Crystal & Space group & System & Theory & Remark & Surface energy σ [J m⁻²] \\
\hline
monoclinic Al$_3$O$_6$Y(010) surface & C2/m, no. 12 & - & r2SCAN & - & 1.48 \\
tetragonal Ag$_2$AuGe$_5$P$_6$(112) surface & I$\bar{4}$2m, no. 121 & - & r2SCAN+rVV10 & may be polar & 1.04 \\
KBaCu2Sb2 & P4mm & (001) surface & r2SCAN+rVV10 & - & 0.30 \\
spinel zinc iron oxide(311) surface & - & - & r2SCAN+U & may be polar & 1.39 \\
tetragonal BiCsSn(112) surface & P$\bar{4}$m2, no. 115 & - & r2SCAN & - & 0.17 \\
orthorhombic scandium sesquioxide(120) surface & Pna2$_1$, no. 33 & - & r2SCAN & - & 1.49 \\
tetragonal Ag$_2$Ba$_3$Si$_2$Te$_8$(001) surface & I$\bar{4}$2d, no. 122 & - & r2SCAN+rVV10 & - & 0.39 \\
tetragonal Hg$_2$S$_8$Si$_3$(100) surface & P$\bar{4}$, no. 81 & - & r2SCAN+rVV10 & - & 0.51 \\
Ag5InSn & C2/c & (31-1) surface & r2SCAN & - & 0.72 \\
tetragonal ferric antimonate(100) surface & I4$_1$md, no. 109 & - & r2SCAN+U & - & 1.16 \\
trigonal O$_6$Pt$_2$Ti(0001) surface & P$\bar{3}$1m, no. 162 & - & r2SCAN+U & may be polar & 2.53 \\
orthorhombic Hf$_2$Pt$_3$TiZn$_3$(001) surface & Cmcm, no. 63 & - & r2SCAN & - & 1.70 \\
tetragonal Fe$_5$Te$_4$(001) surface & P4mm, no. 99 & - & r2SCAN & - & 0.18 \\
TlInSe2 & R-3m & (0001) surface & r2SCAN & - & 0.19 \\
OsBeGe & P3112 & (2-1-11) surface & r2SCAN & - & 2.07 \\
Pb2Ge3Te5 & R3m & (10-14) surface & r2SCAN+rVV10 & - & 0.42 \\